{"compound": "V4NiRu5", "space_group": "P4/mmm", "method": "r²SCAN", "interband ε_2 at 3 eV": 34, "interband ε_2 at 5 eV": 11}
{"compound": "BaSrNiZn", "space_group": "R3m", "method": "r²SCAN+rVV10", "interband ε_2 at 3 eV": 5.2, "interband ε_2 at 5 eV": 1.9}
{"compound": "MgIr2Al2", "space_group": "P4/mbm", "method": "r²SCAN", "interband ε_2 at 3 eV": 7.8, "interband ε_2 at 5 eV": 9.1}
{"compound": "CrMn2Fe5", "space_group": "I4/mmm", "method": "r²SCAN", "interband ε_2 at 3 eV": 19, "interband ε_2 at 5 eV": 7.5}
{"compound": "HfMn4Al8", "space_group": "I4/mmm", "method": "r²SCAN", "interband ε_2 at 3 eV": 13, "interband ε_2 at 5 eV": 12}
{"compound": "SrPtSb2", "space_group": "P21/m", "method": "r²SCAN+rVV10", "interband ε_2 at 0.5 eV": 63, "interband ε_2 at 0.75 eV": 36, "interband ε_2 at 1 eV": 22, "interband ε_2 at 1.25 eV": 15, "interband ε_2 at 1.5 eV": 14, "interband ε_2 at 2 eV": 12}
{"compound": "La4SnPS2", "space_group": "P2/m", "method": "r²SCAN+rVV10", "interband ε_2 at 3 eV": 7.6, "interband ε_2 at 5 eV": 6.5}
{"compound": "YAgAs2", "space_group": "P4/nmm", "method": "r²SCAN", "interband ε_2 at 0.5 eV": 28, "interband ε_2 at 0.75 eV": 15, "interband ε_2 at 1 eV": 12, "interband ε_2 at 1.25 eV": 11, "interband ε_2 at 1.5 eV": 8.8, "interband ε_2 at 2 eV": 13}
{"compound": "Hf2ZnSb3", "space_group": "P-4m2", "method": "r²SCAN", "interband ε_2 at 3 eV": 15, "interband ε_2 at 5 eV": 15}
{"compound": "Sr2Pd4GeSi3", "space_group": "P-4m2", "method": "r²SCAN", "interband ε_2 at 0.5 eV": 43, "interband ε_2 at 0.75 eV": 62, "interband ε_2 at 1 eV": 39, "interband ε_2 at 1.25 eV": 28, "interband ε_2 at 1.5 eV": 21, "interband ε_2 at 2 eV": 9.3}
{"compound": "Ca3ZnAl", "space_group": "Cmcm", "method": "r²SCAN", "interband ε_2 at 0.5 eV": 53, "interband ε_2 at 0.75 eV": 37, "interband ε_2 at 1 eV": 25, "interband ε_2 at 1.25 eV": 20, "interband ε_2 at 1.5 eV": 14, "interband ε_2 at 2 eV": 7.5}
{"compound": "Sr3Pt4Sn4", "space_group": "I-43m", "method": "r²SCAN", "interband ε_2 at 3 eV": 8.1, "interband ε_2 at 5 eV": 5.2}
{"compound": "Ni7As2Te", "space_group": "I4/mmm", "method": "r²SCAN", "interband ε_2 at 3 eV": 13, "interband ε_2 at 5 eV": 6.1}
{"compound": "Y2Ir3ZnGe4", "space_group": "P-4m2", "method": "r²SCAN", "interband ε_2 at 0.5 eV": 70, "interband ε_2 at 0.75 eV": 52, "interband ε_2 at 1 eV": 35, "interband ε_2 at 1.25 eV": 24, "interband ε_2 at 1.5 eV": 20, "interband ε_2 at 2 eV": 11}
{"compound": "Ba9Sn3N2", "space_group": "P-3m1", "method": "r²SCAN", "interband ε_2 at 0.5 eV": 11, "interband ε_2 at 0.75 eV": 11, "interband ε_2 at 1 eV": 10, "interband ε_2 at 1.25 eV": 9.8, "interband ε_2 at 1.5 eV": 11, "interband ε_2 at 2 eV": 17}
{"compound": "V2Cr2C3", "space_group": "C2/m", "method": "r²SCAN", "interband ε_2 at 3 eV": 16, "interband ε_2 at 5 eV": 11}